The point defect V$_\text{Ni}$[0] (next to 4 Ni and 8 Pd) in Pd$_{2}$Ni$_{3}$ (I4/mmm, no. 139) (25-atom cell) was studied in PBE, where its average outward displacement of the defect's nearest neighbors equals -0.011 Å and its largest host-atom relaxation distance equals 0.042 Å.
Within r²SCAN, the point defect V$_\text{O}$[0] (next to 2 Al and 1 Ge) in Ga$_{2}$Al$_{2}$GeO$_{8}$ (C2/m, no. 12) (26-atom cell) is found to have an average outward displacement of the defect's nearest neighbors of -0.008 Å and a largest host-atom relaxation distance of 0.232 Å.
Within PBEsol, the point defect V$_\text{Al}$[0] (site 3 of 3) in InGa$_{2}$Al$_{3}$As$_{2}$P$_{4}$ (P1, no. 1) (36-atom cell) is found to have an average outward displacement of the defect's nearest neighbors of -0.210 Å and a largest host-atom relaxation distance of 0.583 Å.
The point defect S$_\text{Se}$[0] in ordered WS$_{1.5}$Se$_{0.5}$ (Pmn2$_{1}$, no. 31) (24-atom cell) was studied in PBE+D3(BJ), where its average outward displacement of the defect's nearest neighbors equals -0.023 Å and its largest host-atom relaxation distance equals 0.023 Å.
The point defect Mg$_\text{Zn}$[0] (site 1 of 2) in ordered Mg$_{0.25}$Zn$_{0.75}$O (I-42m, no. 121) (32-atom cell) was studied in PBE, where its average outward displacement of the defect's nearest neighbors equals -0.022 Å and its largest host-atom relaxation distance equals 0.022 Å.
The point defect V$_\text{As}$[0] in ordered NbAs$_{0.5}$P$_{0.5}$ (Imm2, no. 44) (36-atom cell) was studied in PBE, where its average outward displacement of the defect's nearest neighbors equals -0.010 Å and its largest host-atom relaxation distance equals 0.050 Å.
Within PBE, the point defect V$_\text{In}$[0] in ordered In$_{0.5}$Ga$_{0.5}$Sb$_{0.5}$As$_{0.5}$ (P3m1, no. 156) (36-atom cell) is found to have an average outward displacement of the defect's nearest neighbors of -0.317 Å and a largest host-atom relaxation distance of 0.379 Å.
The point defect As$_\text{Al}$[0] (next to 3 As and 1 P) in InAl$_{2}$P$_{2}$As (P3m1, no. 156) (54-atom cell) was studied in PBEsol, where its average outward displacement of the defect's nearest neighbors equals 0.115 Å and its largest host-atom relaxation distance equals 0.144 Å.
The point defect In$_\text{Ga}$[0] (site 7 of 7) in ordered In$_{0.125}$Ga$_{0.875}$N (P3m1, no. 156) (48-atom cell) was studied in LDA, where its average outward displacement of the defect's nearest neighbors equals 0.156 Å and its largest host-atom relaxation distance equals 0.160 Å.
Within PBE, the point defect V$_\text{Mo}$[0] in KMo$_{2}$AgC$_{2}$ (P-6m2, no. 187) (24-atom cell) is found to have an average outward displacement of the defect's nearest neighbors of 0.186 Å and a largest host-atom relaxation distance of 0.197 Å.
Within PBE+D3(BJ), the point defect Se$_\text{Mo}$[0] (next to 3 S and 3 Se) in ordered MoS$_{0.5}$Se$_{1.5}$ (P3m1, no. 156) (24-atom cell) is found to have an average outward displacement of the defect's nearest neighbors of 0.088 Å and a largest host-atom relaxation distance of 0.190 Å.
The point defect V$_\text{Ag}$[0] (next to 12 Ag) in Ag$_{3}$In (P-3m1, no. 164) (36-atom cell) was studied in r²SCAN, where its average outward displacement of the defect's nearest neighbors equals -0.034 Å and its largest host-atom relaxation distance equals 0.065 Å.
Within PBEsol, the point defect V$_\text{Ta}$[0] in anti-CdI2-type CTa$_{2}$ (27-atom cell) is found to have an average outward displacement of the defect's nearest neighbors of 0.053 Å and a largest host-atom relaxation distance of 0.055 Å.
Within PBEsol, a neutral O vacancy (next to 1 Mg and 3 Zn) in MgZnO2 (P3m1) (32-atom cell) is found to have an average outward displacement of the defect's nearest neighbors of -0.099 Å and a largest host-atom relaxation distance of 0.150 Å.
The point defect V$_\text{Se}$[0] in ordered W$_{0.5}$Mo$_{0.5}$SeTe (P-6m2, no. 187) (24-atom cell) was studied in rev-vdW-DF2, where its average outward displacement of the defect's nearest neighbors equals -0.022 Å and its largest host-atom relaxation distance equals 0.042 Å.
Within PBE, the point defect V$_\text{Ta}$[0] (site 2 of 2) in LiAgTa$_{2}$O$_{6}$ (R3, no. 146) (40-atom cell) is found to have an average outward displacement of the defect's nearest neighbors of 0.168 Å and a largest host-atom relaxation distance of 1.188 Å.